Computed values

## Ba₃Zn₅In₂O₁₁ in F-43m, neutral Va(Ba) defect, Ba-rich conditions
r²SCAN results
unrelaxed formation energy: 9.19 eV